m-ZrO2 (-111) slab in vacuum (P21/c, 3 cation layers), lateral cell dimensions optimized, as-cut areas used, no adsorbates; HSE06 on r2SCAN+rVV10 geometries (remark: not checked against measurements); surface energy (mean of both faces) 0.99 J m⁻²; energy measured from that of the bulk P21/c monoclinic structure 457.3 meV per cation; vacuum-level difference ΔE_vac between the two sides (absolute value) 0.00 eV
a free-standing (111) film of 3 cation layers cut from cubic P-43m HfO2, bare, held to its symmetry; PBEsol on r2SCAN+rVV10 geometries (remark: not checked against measurements; keeps its phase only while its symmetry is held); surface energy (mean of both faces) 1.17 J m⁻²; energy measured from that of the bulk P21/c monoclinic structure 698.2 meV per cation; vacuum-level difference ΔE_vac between the two sides (absolute value) 0.03 eV
substrate-free Hf0.5Zr0.5O2 film with a thickness of 8 cation layers, cut parallel to the (101) plane of the polar Pca21 crystal, polar axis c, Hf and Zr in alternate planes, at -1.5% biaxial strain, with 1 × (OH⁻ added on the positive face and H⁺ added on the negative face) per 36 Å² cell; r2SCAN+rVV10 (remark: not checked against measurements); surface energy (mean of both faces, relative to the equally strained crystal and free H2O at 0 K) 1.41 J m⁻²; energy relative to the bulk monoclinic (P21/c) phase without strain and free H2O at 0 K 450.5 meV per cation; energy of the equally strained parent crystal relative to the unstrained bulk monoclinic (P21/c) phase 57.9 meV per cation